## Pd(111) (clean surface), surface Pd atom (bonded to H and 9 Pd, and to Si of the adsorbate; 0.1 Å above the adsorbate-free surface's top heavy atom) beside reacted SiH2Cl2 (split into Cl2Si (on Pd) and 2 × H (on Pd)), θ = 0.95 nm⁻²
r2SCAN ΔSCF on r2SCAN+rVV10 geometries results
remark: its lab check passed, but had no case like this; other products may be lower
EB(Pd 3d5/2) (EF = 0, calibrated to one experimental line): 336.11 eV
Pd 3d5/2 CLS relative to the substrate component: 1.03 eV
initial-state Pd 3d5/2 chemical shift referenced to the substrate signal: 0.40 eV
Pd 3d5/2 core-level shift from the substrate line (final-state part only): 0.63 eV